DFT results

Task: estimate the PBEsol result for TiNb2Si2C5 in R3m.
Answer: density of states within about 0.2 eV of the Fermi level 0.400 states/eV per atom, shear modulus (Hill average) 62.19 GPa, Young's modulus (Hill average) 168.6 GPa, elastic constant C11 340.8 GPa, elastic constant C12 126.2 GPa and elastic constant C13 126.9 GPa

Q: What does r2SCAN give for AlV₂ in Cmcm ((010) in-plane biaxial strain of +1%)?
A: The density of states within about 0.2 eV of the Fermi level is 0.843 states/eV per atom, the energy relative to the unstrained cell is 1.608 meV/atom and the mean in-plane stress, positive in tension is 1.756 GPa.